{"compound": "SrTiO3 (perovskite, 4 f.u. cell, 1 Sc in place of Ti, 1 F in place of O)", "system": "lowest-energy config. found, stress = 0, SG P1, pseudocubic a ≤ b ≤ c, single domain, 0 K, const. strain", "method": "PBEsol", "remark": "the same calculation in r2SCAN+rVV10 missed its lab check; a very soft mode makes the permittivity uncertain along one axis; functionals disagree on how polar it is; the cell is polar, so this may be a frozen ferroelectric's response; omits the quantum motion that keeps real SrTiO3 non-polar", "avg. static dielectric constant κ": 98.5, "static relative permittivity along the a axis": 150, "static ε_r along b": 69.9, "c-axis static dielectric constant": 75.1}
{"compound": "wurtzite Al0.67Sc0.33N with Ga on 8.33% of the cation sites", "system": "(0001) film at +2% biaxial strain, one quasi-random Al28Sc16Ga4N48 cell, uniform polarization reversal through the layered hexagonal structure", "method": "r²SCAN", "remark": "the same calculation in r2SCAN+rVV10 missed its lab check; real films switch at far lower fields", "intrinsic coercive field from the maximum slope of the switching path, forward [MV/cm]": 15.7, "ideal coercive field from the steepest point of the switching energy profile, backward [MV/cm]": 15.7}
{"compound": "(101) surface of low cristobalite (SiO2) carrying 2.4 Me3SiO and 2.4 OH groups per nm²", "system": "band of the antisymmetric Si-O stretch of O bonded to two Si (the lower in wavenumber of 2 such; 3 modes per cell), in-plane cell area of 1.6 nm²", "method": "rev-vdW-DF2", "remark": "such values missed their lab check in r2SCAN+rVV10; one of several forms of this termination", "intensity-weighted ⟨ν̃_harm⟩ [cm-1]": 1027}
{"compound": "surface decomposition of AlH3I* to AlH2I* + H* on the Al termination of Al3Ta(110)", "method": "rev-vdW-DF2", "remark": "this method missed its lab check", "activation energy (E_a) relative to the adsorbed reactant state [eV]": 0.23}
{"compound": "SiIOH/t-MoSi2(112) (Si-terminated)", "method": "RPBE//rev-vdW-DF2", "remark": "the same calculation in rev-vdW-DF2 missed its lab check", "formation energy referenced to gas-phase H2O, SiH4, HI and H2 [eV]": -1.43}
{"compound": "H interstitial in amorphous In-Ga-O (In:Ga = 2:1)", "system": "independent structural model 3 with 180 atoms", "method": "DD-PBE0 + transition-state theory with r2SCAN prefactors", "remark": "a learned potential made the glass; the activation energy is too high, to judge by measurements", "common logarithm of the defect's diffusion coefficient in cm² s⁻¹, charge state +1, 100 °C": -20.7, "common logarithm of the defect's diffusion coefficient in cm² s⁻¹, charge state +1, 200 °C": -16.6, "common logarithm of the defect's diffusion coefficient in cm² s⁻¹, charge state +1, 300 °C": -13.8, "common logarithm of the defect's diffusion coefficient in cm² s⁻¹, charge state +1, 400 °C": -11.9}
{"compound": "Σ9 (221)[1-10] symmetric tilt grain boundary in fluorite CoSi2", "method": "r²SCAN", "remark": "not checked against measurements; may include another fault beside the boundary; a lower structure may exist", "work of separation per unit area [J/m2]": 2.75}
{"compound": "wurtzite AlN", "space_group": "P63mc", "system": "Ru on Al's site, charge +1, atom: Al with 4 N at 1.88 to 1.96 Å, 4.8 Å from the defect", "method": "r2SCAN ΔSCF", "remark": "such values missed their lab check, which had only other elements", "ΔE_B(Al 2p) relative to the perfect crystal [eV]": 0.55, "Al 2p BE shift due to initial-state effects, relative to the perfect lattice [eV]": 0.59, "screening contribution to the Al 2p binding-energy shift with respect to the pristine crystal [eV]": -0.04}
{"compound": "an O vacancy near the interface of amorphous SiO2 on amorphous InGaZnO4 (model 2)", "system": "5.7 Å into the amorphous SiO2 from interface 1, at a site bonded to 2 Si", "method": "HSE06", "remark": "one site in one model; this method missed its lab check", "Hubbard U of the defect level, U_eff, with q = +1 as the middle charge state [eV]": -2.56}
{"compound": "H2O2-mediated Y–O bond scission in the Y2O3 model cluster YCl2(H2O)-OY(OH)2(H2O) in water without cleavage of the etchant's O–O bond", "system": "3 added explicit waters, c(etchant) = 1 mol/L, via initial addition of the new group to the metal", "method": "B3LYP-D4/C-PCM", "remark": "this method missed its lab check; the metal has fewer neighbors than in many solids, so may react far more easily than its film; the metal may hold too few waters; ωB97M-V's barriers on metals are below measured ones; forms with a further bridge, which can be much lower, were left out", "free energy rise between the two structures that determine the ωB97M-V barrier (25 °C) [kJ/mol]": 35.8}
{"compound": "Cu3Au-type Mg3In", "method": "PBEsol", "remark": "not checked against measurements", "S_F, summed over both spins [Å⁻²]": 33.9, "average Fermi velocity [×10⁵ m/s]": 11.8, "electronic density of states at the Fermi energy, N(E_F) [states/(eV atom)]": 0.407}
{"compound": "amorphous Al2O3 with 7.2 OH/nm²", "system": "reaction [C5H7O2]* + Ru(EtCp)2 → EtCp* + [C5H7O2]Ru(EtCp)* (Ru(EtCp)2 = bis(ethylcyclopentadienyl)ruthenium) at a full inhibitor layer of acetylacetone (enol) (bound by Hacac + OH* → C5H7O2* + H2O; 3.6 per nm²), less one molecule per cell,, surface cell area 1.11 nm², p = 10 Pa", "method": "transition-state theory on HSE06-D3(BJ)//r2SCAN+rVV10", "remark": "not checked against measurements; from a constrained structure, not a true saddle; one patch of a glass that a learned potential made; the final products' energy is unknown; the slab has a lower form; with estimated vibrations", "log10 of the net rate per site in s⁻¹ at 150 °C, ignoring competing reactions": -71.0, "log10 of the net rate per site in s⁻¹ at 250 °C, ignoring competing reactions": -57.9, "log10 of the net rate per site in s⁻¹ at 350 °C, ignoring competing reactions": -49.0}